When pentane-2,4-dionate on the Ir(100) surface (1.86 nm² cell, acac: acetylacetonate) is calculated with r2SCAN+rVV10//rev-vdW-DF2 (remark: not checked against measurements; a forced packing, past saturation), the mean formation energy per adsorbate at 5.4 per nm², referenced to CH4(g), H2O(g) and H2(g) is 5.91 eV.